Hg2TeSe in #115, neutral hydrogen in an interstitial position (H_{i}), 32-atom cell
functional: PBEsol
calculated energy of the lowest unoccupied state relative to the highest occupied state: 0.000 eV

BiSb3S3Te3 in Cm, neutral Te vacancy (next to 3 Sb), 30-atom cell
functional: LDA
calculated energy of the lowest unoccupied state relative to the highest occupied state: 0.159 eV

BiSb3Se3Te3 in #8
functional: HSE06+D3(BJ)
remark: doubtful: the step to a band edge, which was taken from another method's bands, may not hold here
calculated energy of the lowest unoccupied state relative to the highest occupied state: 0.000 eV

GaAlAsSb in Cm, Hg substituting for Ga (next to 2 As and 2 Sb), 1 in 8
functional: PBE
calculated energy of the lowest unoccupied state relative to the highest occupied state: 0.000 eV

Ta2Nb4AsP5 in #8, neutral niobium monovacancy (VNb) (site 2 of 4), 36-atom cell
functional: PBE
calculated energy of the lowest unoccupied state relative to the highest occupied state: 0.000 eV

α-germanium
functional: GFN1-xTB (tight binding)
calculated energy of the lowest unoccupied state relative to the highest occupied state: 0.000 eV

ZrTiS3Se in #156, arsenic on the sulfur site (AsS) (site 3 of 3), 1 in 12
functional: vdW-DF-cx
calculated energy of the lowest unoccupied state relative to the highest occupied state: 0.000 eV

zinc germanium dinitride in #156, aluminum on the zinc site (AlZn), 25% Al
functional: PBE+D3(BJ)
calculated energy of the lowest unoccupied state relative to the highest occupied state: 0.000 eV

Ge7Si3 in #8, bismuth on the silicon site (BiSi) (site 2 of 3), 1 in 9
functional: GFN1-xTB (tight binding)
calculated energy of the lowest unoccupied state relative to the highest occupied state: 0.000 eV

Sb4SSe2Te3, bismuth on the selenium site (BiSe) (6-fold site) in a sheet, 1 in 4
functional: LDA
calculated energy of the lowest unoccupied state relative to the highest occupied state: 0.000 eV

Ge6Si in #8, arsenic on the silicon site (AsSi) (site 2 of 2), 1 in 6
functional: PBE
calculated energy of the lowest unoccupied state relative to the highest occupied state: 0.000 eV

Mg2ZnPAs in #156, neutral zinc antisite on the phosphorus site (ZnP), 30-atom cell
functional: HSE06
remark: doubtful: the moment doesn't fit the electron count, so bands are partly filled on this k-mesh
calculated energy of the lowest unoccupied state relative to the highest occupied state: 0.000 eV
total spin magnetic moment of the cell: 1.499 μ_B
maximum atom-resolved spin moment: 0.113 μ_B

Zn6S5Se in #156, phosphorus on the sulfur site (PS) (site 1 of 5), 6.67% P
functional: HSE06
calculated energy of the lowest unoccupied state relative to the highest occupied state: 0.000 eV

Ga3SbAs2 in #156
functional: HSEsol
calculated energy of the lowest unoccupied state relative to the highest occupied state: 0.029 eV

GaAl6As7 in #8, neutral arsenic monovacancy (VAs) (site 3 of 7), 42-atom cell
functional: RPBE
calculated energy of the lowest unoccupied state relative to the highest occupied state: 0.000 eV

dimagnesium silicide in #225, aluminum on the magnesium site (AlMg), 1 in 32
functional: PBEsol
calculated energy of the lowest unoccupied state relative to the highest occupied state: 0.000 eV

Al2AsSb in P3m1, neutral Sb-on-Al antisite (next to 1 As and 3 Sb), 36-atom cell
functional: PBEsol
calculated energy of the lowest unoccupied state relative to the highest occupied state: 0.000 eV

tetradymite-type Sb2SeTe2, neutral selenium monovacancy (VSe), under +2% of biaxial strain in the (0001) plane, 35-atom cell
functional: PBE+D3(BJ)
remark: doubtful
calculated energy of the lowest unoccupied state relative to the highest occupied state: 0.056 eV

LiSbSe2, sulfur on the selenium site (SSe) (6-fold site) in a sheet, 1 in 16
functional: PBEsol
calculated energy of the lowest unoccupied state relative to the highest occupied state: 0.167 eV

SiGe in #8, indium on the silicon site (InSi) (site 4 of 5), 1 in 15
functional: GFN1-xTB (tight binding)
calculated energy of the lowest unoccupied state relative to the highest occupied state: 0.000 eV

Al2NP in P3m1, C substituting for P, 1 in 9
functional: SCAN
calculated energy of the lowest unoccupied state relative to the highest occupied state: 0.000 eV

SnSi6C in #1, aluminum on the tin site (AlSn), 1 in 4
functional: PBEsol
calculated energy of the lowest unoccupied state relative to the highest occupied state: 0.000 eV

GaBP2 in #115, iron on the gallium site (FeGa), 1 in 8
functional: rSCAN
calculated energy of the lowest unoccupied state relative to the highest occupied state: 0.000 eV

KZnBi in P4/nmm
functional: PBEsol
calculated energy of the lowest unoccupied state relative to the highest occupied state: 0.000 eV